{"compound": "Pt5Ni4Cu", "space_group": "P4/mmm, no. 123", "method": "PET-OMat-S (machine-learned potential)", "elastic stiffness constant C44 [GPa]": 101.8, "Poisson's ratio ν_H in the Hill approximation": 0.330, "longitudinal sound velocity v_l (polycrystalline) [km/s]": 4.446, "polycrystalline transverse sound velocity [km/s]": 2.240, "Debye temperature Θ_D from the average sound velocity [K]": 314.7}
{"compound": "LuAgCuAl", "space_group": "F-43m, no. 216", "method": "DFT (PBEsol)", "elastic stiffness constant C44 [GPa]": 32.13, "Poisson's ratio ν_H in the Hill approximation": 0.385, "longitudinal sound velocity v_l (polycrystalline) [km/s]": 3.932, "polycrystalline transverse sound velocity [km/s]": 1.703, "Debye temperature Θ_D from the average sound velocity [K]": 222.6}
{"compound": "Fe5Ir4", "space_group": "I4/mmm", "method": "PET-OMat-S (machine-learned potential)", "remark": "not the ground state", "elastic stiffness constant C44 [GPa]": 129.4, "Poisson's ratio ν_H in the Hill approximation": 0.176, "longitudinal sound velocity v_l (polycrystalline) [km/s]": 4.100, "polycrystalline transverse sound velocity [km/s]": 2.570, "Debye temperature Θ_D from the average sound velocity [K]": 358.1}
{"compound": "Ag4Cu3Al", "space_group": "I4/mmm", "system": "on the lattice of Pt4Cu3Al", "method": "PET-OMAD-S (machine-learned potential)", "elastic stiffness constant C44 [GPa]": 96.85, "Poisson's ratio ν_H in the Hill approximation": 0.398, "longitudinal sound velocity v_l (polycrystalline) [km/s]": 4.854, "polycrystalline transverse sound velocity [km/s]": 1.995, "Debye temperature Θ_D from the average sound velocity [K]": 283.1}
{"compound": "Pt2CuAl4", "space_group": "R-3m, no. 166", "method": "SevenNet-0 (machine-learned potential)", "elastic stiffness constant C44 [GPa]": 16.68, "Poisson's ratio ν_H in the Hill approximation": 0.433, "longitudinal sound velocity v_l (polycrystalline) [km/s]": 4.349, "polycrystalline transverse sound velocity [km/s]": 1.496, "Debye temperature Θ_D from the average sound velocity [K]": 203.6}
{"compound": "NaHgN3O6", "space_group": "R3, no. 146", "method": "MACE-MPA-0 (machine-learned potential)", "elastic stiffness constant C44 [GPa]": 4.88, "Poisson's ratio ν_H in the Hill approximation": 0.402, "longitudinal sound velocity v_l (polycrystalline) [km/s]": 2.334, "polycrystalline transverse sound velocity [km/s]": 0.944, "Debye temperature Θ_D from the average sound velocity [K]": 125.4}
{"compound": "CsCuIrCl6", "space_group": "P312, no. 149", "method": "SevenNet-l3i5+D3(BJ) (machine-learned potential)", "elastic stiffness constant C44 [GPa]": 6.51, "Poisson's ratio ν_H in the Hill approximation": 0.386, "longitudinal sound velocity v_l (polycrystalline) [km/s]": 2.753, "polycrystalline transverse sound velocity [km/s]": 1.188, "Debye temperature Θ_D from the average sound velocity [K]": 130.8}
{"compound": "LiRuC2O6", "space_group": "R-3, no. 148", "method": "PET-OMat-S (machine-learned potential)", "elastic stiffness constant C44 [GPa]": 28.03, "Poisson's ratio ν_H in the Hill approximation": 0.243, "longitudinal sound velocity v_l (polycrystalline) [km/s]": 6.017, "polycrystalline transverse sound velocity [km/s]": 3.507, "Debye temperature Θ_D from the average sound velocity [K]": 545.3}
{"compound": "Na3YCl6", "space_group": "R-3", "method": "PET-OMAD-S+D3(BJ) (machine-learned potential)", "elastic stiffness constant C44 [GPa]": 13.10, "Poisson's ratio ν_H in the Hill approximation": 0.331, "longitudinal sound velocity v_l (polycrystalline) [km/s]": 3.863, "polycrystalline transverse sound velocity [km/s]": 1.942, "Debye temperature Θ_D from the average sound velocity [K]": 221.5}
{"compound": "Rb2MnBr4", "space_group": "I4/mmm", "method": "MACE-MPA-0 (machine-learned potential)", "remark": "not the ground state", "elastic stiffness constant C44 [GPa]": 6.52, "Poisson's ratio ν_H in the Hill approximation": 0.294, "longitudinal sound velocity v_l (polycrystalline) [km/s]": 2.746, "polycrystalline transverse sound velocity [km/s]": 1.483, "Debye temperature Θ_D from the average sound velocity [K]": 148.8}
{"compound": "In7P5As2", "space_group": "I-4m2, no. 119", "method": "PET-OMAD-S (machine-learned potential)", "elastic stiffness constant C44 [GPa]": 39.77, "Poisson's ratio ν_H in the Hill approximation": 0.294, "Vickers hardness (empirical model) [GPa]": 4.478, "longitudinal sound velocity v_l (polycrystalline) [km/s]": 4.499, "polycrystalline transverse sound velocity [km/s]": 2.430, "Debye temperature Θ_D from the average sound velocity [K]": 272.0}
{"compound": "CdInAsTe", "space_group": "R3m, no. 160", "method": "DFT-LDA", "elastic stiffness constant C44 [GPa]": 17.35, "Poisson's ratio ν_H in the Hill approximation": 0.337, "longitudinal sound velocity v_l (polycrystalline) [km/s]": 3.707, "polycrystalline transverse sound velocity [km/s]": 1.839, "Debye temperature Θ_D from the average sound velocity [K]": 197.7}